{"formula": "WNbS₄", "sg": "P-6m2, No. 187", "case": "fixed WReS₄ cell", "xc": "SCAN", "DOS within ~0.2 eV of E_F [states/eV per atom]": 0.395}
{"formula": "galena (PbS)", "sg": "Fm-3m", "case": "+1.5% uniaxial strain along [110]", "xc": "PW91", "strain energy E_s [meV atom⁻¹]": 1.131, "longitudinal stress in uniaxial tension (+) or compression (−) [GPa]": 0.933}
{"formula": "B20 PtGa", "xc": "PET-OMAD-S (machine-learned potential)", "V/N [Å³ per atom]": 14.7}
{"formula": "HgZnTe₂", "sg": "P3m1, No. 156", "xc": "PBE+D3(BJ)", "E_f [eV atom⁻¹]": -0.20}